First-principles data

The reaction Hf-O + NH3 → Hf-NH2 + H-O of one molecule with one Hf-O bond in HfO2 glass (single 3.55 Å bond chosen for low ETS, 6 O around the attacked Hf and 3 Hf around the leaving O, whose other bonds make 85°, 95° and 126° with this one) was studied in r²SCAN+rVV10 (remark: this method missed its lab check on reaction energies; a learned potential made the glass; other bonds change too; the search is unsure in glasses with a metal; the attacked bond doesn't fully break; counted from a lower form of the glass), where its Gibbs energy of reaction ΔrG (25 °C, all partial pressures 1 bar) equals 0.87 eV, its Gibbs energy of reaction ΔrG (400 °C, all partial pressures 1 bar) equals 1.52 eV and its Gibbs energy of reaction ΔrG (900 °C, all partial pressures 1 bar) equals 2.36 eV.
Within r²SCAN+rVV10, the reaction Ti-O + HF → Ti-F + H-O of one molecule with one Ti-O bond in TiO2 glass (one site chosen for a low-lying TS, d(Ti–O) = 1.78 Å, ∠Ti–O–Ti = 131°, 5 O on the attacked Ti, 2 Ti on the leaving O) (remark: this method missed its lab check on reaction energies; a learned potential made the glass; other bonds change too; the search is unsure in glasses with a metal; the attacked bond doesn't fully break; the energy may include a settling of the glass) is found to have a Gibbs energy of reaction ΔrG (25 °C, all partial pressures 1 bar) of -0.33 eV, a Gibbs energy of reaction ΔrG (400 °C, all partial pressures 1 bar) of 0.24 eV and a Gibbs energy of reaction ΔrG (900 °C, all partial pressures 1 bar) of 0.97 eV.
Within r²SCAN+rVV10, the reaction Si-O + HBr → Si-Br + H-O of one molecule with one Si-O bond in phosphosilicate glass with one P to eight Si (modelled as Si32P4O74) (at one 1.63 Å bond picked for a low transition state, with the attacked Si bonded to 4 O, and the leaving O to 2 Si at an angle of 126° to the bond) (remark: this method missed its lab check on reaction energies; the glass is a bond-switching model; the attacked bond doesn't fully break) is found to have a Gibbs energy of reaction ΔrG (25 °C, all partial pressures 1 bar) of 0.88 eV, a Gibbs energy of reaction ΔrG (400 °C, all partial pressures 1 bar) of 1.45 eV and a Gibbs energy of reaction ΔrG (900 °C, all partial pressures 1 bar) of 2.16 eV.
Within r²SCAN+rVV10, the reaction Ge-O + H2O → Ge-OH + H-O of one molecule with one Ge-O bond in GeO2 glass (one site chosen for a low-lying TS, d(Ge–O) = 1.75 Å, ∠Ge–O–Ge = 126°, 4 O on the attacked Ge, 2 Ge on the leaving O) (remark: this method missed its lab check on reaction energies; a learned potential made the glass) is found to have a Gibbs energy of reaction ΔrG (25 °C, all partial pressures 1 bar) of -0.23 eV, a Gibbs energy of reaction ΔrG (400 °C, all partial pressures 1 bar) of 0.37 eV and a Gibbs energy of reaction ΔrG (900 °C, all partial pressures 1 bar) of 1.12 eV.
Within r²SCAN+rVV10, the reaction Si-N + H2S → Si-SH + H-N of one molecule with one Si-N bond in a-SiN:H with 20 at.% H (Si44N62H26 model) (scission of a representative 1.75 Å bond, with 4 N around the attacked silicon and 3 Si around the leaving nitrogen, whose other bonds lie 112° and 124° from it) (remark: this method missed its lab check on reaction energies; the glass is a bond-switching model; other bonds change too; the attacked bond doesn't fully break) is found to have a Gibbs energy of reaction ΔrG (25 °C, all partial pressures 1 bar) of 6.09 eV, a Gibbs energy of reaction ΔrG (400 °C, all partial pressures 1 bar) of 6.78 eV and a Gibbs energy of reaction ΔrG (900 °C, all partial pressures 1 bar) of 7.66 eV.
The reaction Si-O + H2O → Si-OH + H-O of one molecule with one Si-O bond in amorphous Na2Si2O5 (at one 1.67 Å bond picked for a low product, with the attacked Si bonded to 4 O, and the leaving O to 2 Si and 1 Na at angles of 92° and 150° to the bond) was studied in r²SCAN+rVV10 (remark: this method missed its lab check on reaction energies; a learned potential made the glass; other bonds change too; the search is unsure in glasses with a metal), where its Gibbs energy of reaction ΔrG (25 °C, all partial pressures 1 bar) equals -0.87 eV, its Gibbs energy of reaction ΔrG (400 °C, all partial pressures 1 bar) equals -0.22 eV and its Gibbs energy of reaction ΔrG (900 °C, all partial pressures 1 bar) equals 0.60 eV.
The reaction Si-C + HF → Si-F + H-C of one molecule with one Si-C bond in hydrogenated amorphous silicon carbon nitride (SiCN:H) with 21 at.% H (model composition Si46N32C26H28) (one 1.96 Å bond chosen for a low-energy saddle point, first shell 1 N + 3 C around the attacked Si and 4 Si around the leaving C, whose remaining bonds make angles of 85°, 110° and 132° with that bond) was studied in r²SCAN+rVV10 (remark: this method missed its lab check on reaction energies; the glass is a bond-switching model; this glass's gap and easiest reactions may be those of defects), where its Gibbs energy of reaction ΔrG (25 °C, all partial pressures 1 bar) equals -0.39 eV, its Gibbs energy of reaction ΔrG (400 °C, all partial pressures 1 bar) equals 0.21 eV and its Gibbs energy of reaction ΔrG (900 °C, all partial pressures 1 bar) equals 1.00 eV.
The reaction B-N + HF → B-F + H-N of one molecule with one B-N bond in SiBCN (amorphous, 8 at% H, model formula Si28B24N54C8H10) (one typical bond, r(B–N) = 1.46 Å, CN(attacked B) = 3 N, CN(leaving N) = 1 B + 2 Si, θ at N = 81°, 83° relative to the bond) was studied in r²SCAN+rVV10 (remark: this method missed its lab check on reaction energies; the glass is a bond-switching model; other bonds change too; this glass's gap and easiest reactions may be those of defects), where its Gibbs energy of reaction ΔrG (25 °C, all partial pressures 1 bar) equals -0.54 eV, its Gibbs energy of reaction ΔrG (400 °C, all partial pressures 1 bar) equals 0.06 eV and its Gibbs energy of reaction ΔrG (900 °C, all partial pressures 1 bar) equals 0.85 eV.